First-principles data

Calculations on an O atom (bonded to 2 In, 1 Ga and 1 Zn; 3.89 Å from the defect) at interstitial H (charge -1; as H on metal; nearest metals In at 1.9 Å, In at 2.0 Å, In at 3.6 Å, In at 3.7 Å and In at 3.7 Å) in low-density non-crystalline InGaZnO4 (mass density 5.53 g/cm³) with LAK on r2SCAN geometries (remark: such values missed their lab check; a learned potential made the glass; usually not the lowest form at this charge) yield an oxygen-17 quadrupolar coupling C_Q of -2.12 MHz.